At the HSE06 hybrid DFT level, Co3PdN (space group Pm-3m) shows a bulk modulus of 199 GPa. According to PET-MAD-S 1.6 (machine-learned potential), tetragonal AgY2 (space group P4/mmm) has a bulk modulus of 51 GPa. According to r2SCAN meta-GGA, tetragonal BaRhGa (space group P4/nmm) has a bulk modulus of 25 GPa. At the PET-OMAD-S (machine-learned potential) level, tetragonal MgAs2 (space group I4122) shows a bulk modulus of 37 GPa. At the SevenNet-l3i5 (machine-learned potential) level, monoclinic Ge2Sn2S3Se (space group Cm) shows a bulk modulus of 33 GPa. At the DFT (PBEsol) level, tetragonal ZnPtNi2N (space group P4/mmm) shows a bulk modulus of 214 GPa. At the DFT (PBEsol) level, CsBC (space group P63/mmc) shows a bulk modulus of 113 GPa. According to DFT (PBEsol), tetragonal Ag2CuAl (space group P4mm) has a bulk modulus of 125 GPa. At the DFT (PBEsol) level, CuAl2AsS2 (space group I-4m2) shows a bulk modulus of 83 GPa. According to MACE-MPA-0 (machine-learned potential), orthorhombic BeMgCd2Te2Se2 (space group Cmm2) has a bulk modulus of 44 GPa. According to PET-OMAD-S (machine-learned potential), orthorhombic BaSnZnSb2 (space group Cmc21) has a bulk modulus of 38 GPa. According to DFT (PBEsol), AgYGaSn (space group Pmmm) has a bulk modulus of 80 GPa. At the PET-OMAD-S (machine-learned potential) level, monoclinic InAl2P2Bi (space group Cm) shows a bulk modulus of 60 GPa. According to PBEsol+D3(BJ), CsIF6 (space group R-3m) has a bulk modulus of 16 GPa. At the r2SCAN meta-GGA level, A15 Ta3Au (space group Pm-3n) shows a bulk modulus of 217 GPa. According to DFT-LDA, cubic VIrGe (space group F-43m) has a bulk modulus of 216 GPa. At the SG4 level, cubic MgCaScIn (space group F-43m) shows a bulk modulus of 47 GPa. At the DFT (PBEsol) level, tetragonal SrAgTeCl (space group P4/nmm) shows a bulk modulus of 41 GPa. At the r2SCAN meta-GGA level, KInRuH6 (space group P312) shows a bulk modulus of 42 GPa. At the DFT (PBEsol) level, CsLiSO4 (space group F-43m) shows a bulk modulus of 41 GPa. At the DFT (PBEsol) level, monoclinic Ta3GeAs5 (space group C2) shows a bulk modulus of 158 GPa. According to DFT (PBEsol), trigonal InGaPAs (space group P3m1) has a bulk modulus of 67 GPa. At the HSE12s level, monoclinic LiAgIn2Se2S2 (space group C2) shows a bulk modulus of 43 GPa. At the DFT (PBEsol) level, orthorhombic Eu2Bi3 (space group Immm) shows a bulk modulus of 43 GPa.